Crystal; Symmetry; Method; Result
LaCoHf2N4; Cmcm; r2SCAN; "modulus of the cobalt nuclear quadrupole coupling e²Qq/h 23.2 MHz; highest NQR transition frequency for Co 4.50 MHz; Vzz(Hf) 7.39 ×10²¹ V/m²; asymmetry parameter η of the Hf EFG tensor 0.62; modulus of the hafnium nuclear quadrupole coupling e²Qq/h 602 MHz; highest NQR transition frequency for Hf 124 MHz"
Ba5Rh2O9; P321; r2SCAN; total magnetic moment per atom 0.1 μB per atom
KBe2B3O7; C2/c; r2SCAN; "elastic stiffness constant C44 34.8 GPa; elastic stiffness constant C55 26.4 GPa; elastic stiffness constant C66 67.6 GPa; elastic stiffness constant C15 12.5 GPa; elastic stiffness constant C25 -12.3 GPa; elastic stiffness constant C35 8.6 GPa"
RhPdBi4; P4/mmm; r²SCAN+rVV10; average volume per atom 25 A^3/atom
MgSn2Bi; P21/m; r²SCAN+rVV10; "ħω_p (intraband, unscreened) 5.45 eV; minimum unscreened ħω_p over polarizations 3.78 eV; lowest plasmon frequency 13.90 eV; localized surface plasmon resonance quality factor −ε1/ε2 at 633 nm 0.70; absorptance averaged over the solar spectrum in the opaque limit 27 %; luminous transmittance of a 10 nm thick film 13 %"
TlBaNbS4; Pnma; r²SCAN+rVV10; "electron occupation of the 6s subshell per thallium atom 1.9; centroid of the occupied Tl 6s PDOS (E_VBM = 0) -3.90 eV; electron occupation of the 6p subshell per thallium atom 0.8; electron occupation of the 5p subshell per barium atom 6.0; centroid of the occupied Ba 5p PDOS (E_VBM = 0) -11.97 eV; electron occupation of the 4d subshell per niobium atom 3.9"
IrPtCu2; R-3m; r2SCAN; formation energy 0.0 eV per atom
Fr4CrTe4; I-42m; r²SCAN+rVV10 shifted to the HSE06 gap; "n(E ⊥ c) at 589 nm 2.22; refractive index at 589 nm for light polarized along c 2.16"
Rh2TaIn; I4/mmm; r2SCAN; D(EF) 0.42 per eV per atom
Sr2MgAg16; R3m; r2SCAN; computed energy band gap 0.0 eV
C10H8N2S2; P21/c; r²SCAN+rVV10; "electron occupation of the 3p subshell per sulfur atom 3.9; centroid of the occupied S 3p PDOS (E_VBM = 0) -3.62 eV"
GeTe; Pnma; r²SCAN+rVV10; electron effective mass 0.25 m₀
C12H8F2OS; P-1; r²SCAN+rVV10; "Vzz(O) 15.1 ×10²¹ V/m²; asymmetry parameter η of the O EFG tensor 0.67; modulus of the oxygen nuclear quadrupole coupling e²Qq/h 9.36 MHz; highest NQR transition frequency for O 2.62 MHz; Vzz(S) 16.8 ×10²¹ V/m²; asymmetry parameter η of the S EFG tensor 0.12"
Sr2CaGe2N2; P21/m; r2SCAN; "real part of the dielectric function at 633 nm 8.3; Im(ε) at 633 nm 2.6"
VAgGa; P4/nmm; r2SCAN; D(EF) 0.46 per eV per atom
GeAsP; C2; r²SCAN+rVV10; "hole effective mass along a direction 18° from [10−1] 0.71 m₀; b-axis hole effective mass 0.93 m₀; hole effective mass along a direction 31° from [101] 1.3 m₀"